Calculated properties

compound	space group	system	theory	remark	result	experiment
alpha-quartz SiO2	P3221	Zr on Si's site	DD-RSH-CAM	less sure for a partly filled d or f shell; the host's gap may be too wide	(+1/0) CTL above the VBM 2.09 eV; (+1/0) CTL below the CBM 8.84 eV	-
bixbyite In2O3	Ia-3	Hf on In's site, on the 24d site with 6 O neighbours at a mean 2.19 Å	DD-RSH-CAM + a hydrogenic model with r2SCAN's band mass	spin-orbit coupling matters here, and is left out; less sure for a partly filled d or f shell; the host's gap may be too wide; this method missed its lab check	(+1/0) CTL above the VBM 3.65 eV; (+1/0) CTL below the CBM 0.03 eV	-
diamond cubic Si	Fd-3m	Tl on Si's site, net spin 1 μB at charge 0 and 0 μB at charge -1	HISS	this method missed its lab check	(0/-1) CTL above the VBM 0.30 eV; (0/-1) CTL below the CBM 1.12 eV	Si (Fd-3m): defect level above the valence band = 0.26 eV (for Tl, acceptor, thermal activation energy), defect level above the valence band = 250 meV (for Tl, substitutional acceptor, 0/-)
N_O defect in a-In-Ga-Zn-O with a cation ratio of In:Ga:Zn = 1:1:4	-	at an O site originally bonded to Zn at 1.90 Å, Zn at 1.91 Å, In at 2.07 Å	r2SCAN meta-GGA	a learned potential made the glass; not checked against measurements, and a related check on crystals missed; one site in one model; may include the glass's own relaxation; includes a lasting rearrangement of the glass	(+1/-1) CTL above the VBM 0.48 eV	-
zinc-blende InSb	F-43m	interstitial Cl	HSE06 + a hydrogenic model with r2SCAN's band mass	an unsure finite-size correction; a lower state may be missing; spin-orbit coupling matters here, and is left out; this method missed its lab check	(+1/0) CTL above the VBM 0.36 eV; (+1/0) CTL below the CBM 0.00 eV	-
3R-MoS2	R3m	interstitial F	r2SCAN+rVV10 with HSE06 band edges	a lower state may be missing	(+1/-1) CTL above the VBM 0.27 eV; (+1/-1) CTL below the CBM 1.15 eV	-
B-niobium pentoxide	-	P substituting for O (PO), on the 4e site with 2 Nb neighbours at a mean 1.93 Å	r2SCAN with HSE06 band edges	a charge may not be stable; an unsure finite-size correction; the host's gap is unsure; this method missed its lab check	(+7/+5) CTL above the VBM 3.11 eV; (+7/+5) CTL below the CBM 0.95 eV	-
calcium fluoride (CaF2)	Fm-3m	H interstitial (H_i)	DD-RSH-CAM	the host's gap may be too wide; this method missed its lab check	(+1/-1) CTL above the VBM 8.91 eV; (+1/-1) CTL below the CBM 4.43 eV	-
β-silicon nitride	P6_3/m	pair made of antisite Si on the N sublattice and a N vacancy (SiN–VN), in its lowest form at each charge	DD-r2SCAN	its two charges lie on unlike sites or axes; not checked against measurements	(+1/0) CTL above the VBM 2.48 eV; pressure coefficient of the (+1/0) transition level relative to the valence band maximum 9 meV/GPa; pressure dependence of the (+1/0) level depth below EC, d(EC − ET)/dP 5 meV/GPa	-
Si2ON2	Cmc21	interstitial Ag	HSE06 hybrid DFT	a lower state may be missing; the carriers may be the host's own; less sure for a partly filled d or f shell; the host's gap may be too narrow; this method missed its lab check	(+1/-1) CTL above the VBM 4.98 eV; (+1/-1) CTL below the CBM 1.61 eV	-
zinc-blende SiGe	F-43m	Hg substituting for Si (HgSi), an ordered alloy, net spin 3 μB at charge +1 and 2 μB at charge 0	r2SCAN meta-GGA	the spin is unsure; a lower electronic state was found; one charge would lose its carrier to a band; this method missed its lab check	(+1/0) CTL above the VBM -0.13 eV; (+1/0) CTL below the CBM 0.90 eV	-
aluminum antimonide (AlSb)	F-43m	Ge substituting for Al (GeAl)	HSE06 hybrid DFT	spin-orbit coupling matters here, and is left out; this method missed its lab check	(+1/0) CTL above the VBM 1.19 eV; (+1/0) CTL below the CBM 0.57 eV; (0/-1) CTL above the VBM 1.53 eV; (0/-1) CTL below the CBM 0.22 eV	-